Computed values

According to r²SCAN, the Ca-Pd-Ga compound Ca2Pd2Ga [Immm] has a net spin moment of 0.00 μB/atom.
According to HSE06, PbBi6O4(PO4)4 [P-1] has a net spin moment of 0.00 μB/atom.
At the r²SCAN+rVV10 level, MnVW4Se12 (manganese vanadium tungsten selenide) [Amm2] shows a net spin moment of 0.04 μB/atom.
At the r²SCAN level, AgCu2TaSe4 (silver copper tantalum selenide) [P-42m] shows a net spin moment of 0.00 μB/atom.